According to HSE06, Ca4Bi2S [#139] has a calculated least direct gap of 1.13 eV, a calculated band gap with spin-orbit coupling of 0.64 eV and a calculated least direct gap with spin-orbit coupling of 0.64 eV.

According to r2SCAN+rVV10, Ba2InSbAs [#11] has a field gradient Vzz (In) of -11.2 ×10²¹ V/m², a field gradient's asymmetry (In) of 0.43, a quadrupole coupling size (In) of 209 MHz, a highest NQR line (In) of 34.3 MHz, a field gradient Vzz (Sb) of -17.3 ×10²¹ V/m² and a field gradient's asymmetry (Sb) of 0.67.

According to r2SCAN, SrAgAsO4 [#63] has an elastic constant (C11) of 132 GPa, an elastic constant (C12) of 43.7 GPa, an elastic constant (C13) of 66.5 GPa, an elastic constant (C22) of 146 GPa, an elastic constant (C23) of 67.9 GPa and an elastic constant (C33) of 140 GPa.

At the r2SCAN+U level, Li5PuO5 [C2/m] shows a mean Bader basin volume (Li) of 3.4 Å³, a mean Bader basin volume (Pu) of 14.3 Å³ and a mean Bader basin volume (O) of 17.6 Å³.

According to r2SCAN, Na5IO4Cl2 [Amm2] has a r2SCAN gap without the coupling of 3.72 eV.

At the r2SCAN+rVV10 level, Ag2AuSbTe4 [#10] shows a resistivity times mean free path along worst axis of 46.8 ×10⁻¹⁶ Ω m².

At the r2SCAN level, YScPdCu [#216] shows a states at the Fermi level per eV per atom of its element (Y 4d) of 0.76, a states at the Fermi level per eV per atom of its element (Sc 3d) of 0.86, a states at the Fermi level per eV per atom of its element (Pd 4d) of 0.20 and a states at the Fermi level per eV per atom of its element (Cu 3d) of 0.12.

At the r2SCAN level, YAg3Ga [#59] shows a field gradient Vzz (Y) of -6.15 ×10²¹ V/m², a field gradient's asymmetry (Y) of 0.11, a field gradient Vzz (Ga) of -4.16 ×10²¹ V/m², a field gradient's asymmetry (Ga) of 0.38, a quadrupole coupling size (Ga) of 17.2 MHz and a highest NQR line (Ga) of 8.81 MHz.

According to r2SCAN+rVV10, C4H12Br4CuN2 [#15] has a quadrupole coupling size (Cu) of 80.5 MHz and a highest NQR line (Cu) of 41.4 MHz.

According to HSE06, Dy2GeAt2 [R-3m] (remark: 4f levels left out) has a calculated band gap of 0.47 eV.

At the r2SCAN+rVV10 level, Ba6PSe4 [#63] shows a states at the Fermi level per eV per atom of its element (Ba 5d) of 0.29, a states at the Fermi level per eV per atom of its element (P 3p) of 0.072 and a states at the Fermi level per eV per atom of its element (Se 4p) of 0.023.

At the r2SCAN level, Sc2NiRh [P4/mmm] shows a calculated band gap of 0.00 eV.

According to r2SCAN, Mg4NiPtIn2 [#187] has a width of hyperbolic range of 0.02 eV and a mean interband ε2 from 800 to 2500 nm of 20.

According to r2SCAN, Ba2Ni5Ga4 [#69] has a states at the Fermi level per eV per atom of its element (Ba 5d) of 0.38, a states at the Fermi level per eV per atom of its element (Ni 3d) of 0.58, a states at the Fermi level per eV per atom of its element (Ga 4s) of 0.059 and a states at the Fermi level per eV per atom of its element (Ga 4p) of 0.44.

According to r2SCAN+rVV10, La2SnBi5 [#65] has a plasma frequency of 5.73 eV, a rms Fermi velocity of 8.43 ×10⁵ m/s, a resistivity times mean free path of 13.4 ×10⁻¹⁶ Ω m², a lowest plasma frequency of 5.65 eV, a highest plasma frequency of 5.77 eV and a resistivity times mean free path along best axis of 13.3 ×10⁻¹⁶ Ω m².

At the r2SCAN level, Ac2SeF4 [#166] shows a calculated band gap of 4.28 eV.

At the r2SCAN level, NiRh3In4 [I4/mmm] shows a volume of 16.2 Å³ per atom.

According to r2SCAN, VRu2Ir [#1] has an interband ε2 (3 eV) of 34 and an interband ε2 (5 eV) of 10.

According to r2SCAN+rVV10, Rb2Pb2Te3 [C2/c] has a band centre from the valence band top (filled shells, Te 5s) of -10.51 eV, an electrons per atom (filled shells, Te 5p) of 4.7 and a band centre from the valence band top (filled shells, Te 5p) of -1.87 eV.

At the r2SCAN level, Ru2HfSb [#123] shows an electrons per atom (filled shells, Sb 5p) of 3.2 and a band centre from the Fermi level (filled shells, Sb 5p) of -5.43 eV.

At the r2SCAN+rVV10 shifted to the HSE06 gap level, 2H-GaS shows a calculated onset above band gap of 0.61 eV, an onset of direct absorption at 10 per μm of 4.02 eV, a direct absorption at 589 nm of 0.00 per μm and an efficiency of an ideal solar cell 0.5 μm thick by direct absorption of 4.2 %.

At the r2SCAN shifted to the HSE06 gap level, Gd10S19 [#86] shows a refractive index at 589 nm (across c) of 3.40 and a refractive index at 589 nm (along c) of 2.92.

At the r2SCAN+U level, PdCrF6 [#148] shows a gap slope with pressure of -1.4 meV/GPa, a calculated gap slope with log volume of 0.07 eV, a calculated least direct gap slope with log volume of -0.08 eV, a log moment slope with log volume of 0.02 and a hydrostatic bulk modulus of 48.0 GPa.

At the r2SCAN level, AgPd2S4 [#227] shows an absorption of a small sphere in water (400 to 700 nm) of 16 μm²/μm³ and an absorption of a small sphere in water (700 to 1350 nm) of 5.3 μm²/μm³.